First-principles data

Formula & Symmetry & System & Theory & Remark & Result \\
\hline
CdCu2GeSe3Te & Cm & [010] axis strained uniaxially by +1% & LDA & - & average volume per atom 23.5 Å³/atom \\
Cu2LaMg2 & I4/mmm & - & PET-OMat-S (machine-learned potential) & without LO-TO splitting & highest phonon wavenumber at q = 0 (without LO–TO splitting) 288 cm-1 \\